Computed values

With SevenNet-0 (machine-learned potential), we obtain for Ga7AlN5As3 (P3m1, No. 156) (under biaxial strain of -1.5% in the (0001) plane) an energy relative to the unstrained structure of 2.171 meV per atom and a mean biaxial stress (tension positive) of -1.473 GPa.